First-principles data

Calculations on C substituting for N in KTaN2 [I-42d] (1 in 16) with DFT (LDA) yield a net spin magnetization integrated over the cell of 1 Bohr magnetons and a maximum spin magnetic moment on a single atom of 0.555 Bohr magnetons.

Calculations on neutral chromium on the zinc site in Zn2CrAl3O8 [#166] (28-atom cell) with rSCAN yield a net spin magnetization integrated over the cell of 10 Bohr magnetons and a maximum spin magnetic moment on a single atom of 3.625 Bohr magnetons.

With BLYP, we obtain for a neutral Si interstitial in Co3Al3Si [R-3m] (28-atom cell) (remark: doubtful) a net spin magnetization integrated over the cell of 0.012 Bohr magnetons.

Calculations on Sb substituting for Te (site 5 of 6) in MgCd4ZnTe6 [P3m1] (16.7% Sb) with r2SCAN+rVV10 (remark: doubtful) yield a net spin magnetization integrated over the cell of 0.188 Bohr magnetons and a maximum spin magnetic moment on a single atom of 0.071 Bohr magnetons.

Calculations on an antimony-on-zirconium substitution in zircon-type ZrSiO4 (1 in 8) with r2SCAN+D3(BJ) yield a net spin magnetization integrated over the cell of 1 Bohr magnetons and a maximum spin magnetic moment on a single atom of 0.272 Bohr magnetons.

Calculations on neutral aluminum on the arsenic site (next to 1 Al, 1 Ga and 2 In) in In2GaAl3As6 [#157] (36-atom cell) with DFT-r2SCAN (remark: doubtful) yield a net spin magnetization integrated over the cell of 0.250 Bohr magnetons and a maximum spin magnetic moment on a single atom of 0.033 Bohr magnetons.

With MS1, we obtain for a germanium-on-bismuth substitution (8-fold site) in Bi3O4Br [#123] (1 in 12) a net spin magnetization integrated over the cell of 1 Bohr magnetons and a maximum spin magnetic moment on a single atom of 0.375 Bohr magnetons.

With DFT-r2SCAN, we obtain for a neutral vacancy on the hydrogen sublattice (site 2 of 3) in LiH3Se2O6 [#1] (72-atom cell) a net spin magnetization integrated over the cell of 1 Bohr magnetons and a maximum spin magnetic moment on a single atom of 0.298 Bohr magnetons.

Calculations on a neutral vacancy on the gallium sublattice (site 2 of 7) in Ga7As6Sb [#8] (42-atom cell) with DFT-HSE06 yield a net spin magnetization integrated over the cell of 1 Bohr magnetons and a maximum spin magnetic moment on a single atom of 0.100 Bohr magnetons.

With r2SCAN+rVV10, we obtain for a neutral vacancy on the fluorine sublattice in yttrium fluoroselenide [#129] (24-atom cell) a net spin magnetization integrated over the cell of 1 Bohr magnetons and a maximum spin magnetic moment on a single atom of 0.058 Bohr magnetons.

With r2SCAN+rVV10, we obtain for W substituting for In in thortveitite-type In2Ge2O7 [C2/m] (1 in 6) a net spin magnetization integrated over the cell of 2.923 Bohr magnetons.

With DFT-PBEsol, we obtain for an arsenic-on-tellurium substitution in Mg3Se2Te [#9] (1 in 8) a net spin magnetization integrated over the cell of 1 Bohr magnetons and a maximum spin magnetic moment on a single atom of 0.356 Bohr magnetons.

Calculations on As substituting for Se (next to 3 Pt) in HfPtS2Se2 [P3m1] (1 in 8) with r2SCAN+D3(BJ) (remark: doubtful: the moment doesn't fit the electron count, so bands are partly filled on this k-mesh) yield a net spin magnetization integrated over the cell of 0.889 Bohr magnetons and a maximum spin magnetic moment on a single atom of 0.191 Bohr magnetons.

With r2SCAN+D3(BJ), we obtain for a phosphorus-on-sulfur substitution (site 2 of 2) in selenium monosulfide [#19] (1 in 16) a net spin magnetization integrated over the cell of 1 Bohr magnetons and a maximum spin magnetic moment on a single atom of 0.270 Bohr magnetons.

Calculations on a neutral vacancy on the nitrogen sublattice in LiSr4B3N6 [#229] (28-atom cell) with optB88-vdW yield a net spin magnetization integrated over the cell of 0.925 Bohr magnetons and a maximum spin magnetic moment on a single atom of 0.086 Bohr magnetons.

With DFT-r2SCAN, we obtain for a neutral vacancy on the germanium sublattice in ordered Sn0.25Ge0.125Si0.625 [#35] (32-atom cell) (remark: doubtful: the moment doesn't fit the electron count, so bands are partly filled on this k-mesh) a net spin magnetization integrated over the cell of 1.395 Bohr magnetons and a maximum spin magnetic moment on a single atom of 0.170 Bohr magnetons.